First-principles data

The aluminum–fluorine complex (Al_Si–F_C) in 4H-SiC (minimum-energy configuration at every charge state) was studied in hybrid DFT (HSE06) (remark: not checked against measurements), where its lowest principal elastic dipole moment at charge 0 (positive sign: defect expands the lattice) equals -2.3 eV, its middle principal value of the elastic dipole tensor Pij at q = 0 (positive = expands the crystal) equals 9.1 eV and its highest principal component of the elastic dipole tensor, P_max (charge state 0, positive for expansion of the host) equals 23.4 eV.